Calculated properties

## Pb4H8N2S2 [C2/c]
rVV10 results
volume: 16.3 Å³/atom

## Ca6VSO7 [F-43m]
CHGNet 0.3.0 (machine-learned potential) results
volume: 15.8 Å³/atom

## GdAgOSe [P4/nmm]
SevenNet-0 (machine-learned potential) results
volume: 18.9 Å³/atom

## Hf4PdPtNi2Si4 [Pm]
HSE06 results
volume: 17.2 Å³/atom

## GaAl2BN4 [P2/m]
MS0 results
volume: 8.2 Å³/atom

## In2TeSe [P6_3mc]
vdW-DF2 results
volume: 38.3 Å³/atom

## HfZrO4 [Cmmm]
PBEsol results
volume: 12.5 Å³/atom

## TcPt3O6 [Cmmm], biaxially strained by -1.5% in the (010) plane
r2SCAN results
volume: 11.1 Å³/atom